Simulation summary

[r²SCAN+rVV10] Sc2RuCd (space group Pm-3m): bulk modulus = 109 GPa
[r²SCAN] Fe4O9PbTe (space group Pmc21, No. 26): bulk modulus = 80 GPa